Task: estimate the HSE06 result for a 2D sheet of BrCl<sub>3</sub>PdPt.
Answer: computed band gap 2.68 eV